Calculated properties

rev-vdW-DF2 predicts that the reaction CH3CH(CH3)OH* → CH3C(CH3)OH* + H* on Ru(0001) precovered with 1.9 (Cp) per nm² (1.59 nm² cell) (remark: this method missed its lab check on clean surfaces' barriers; any barrier to entering the layer is left out) has an apparent activation energy relative to the gas-phase reactant of 0.25 eV.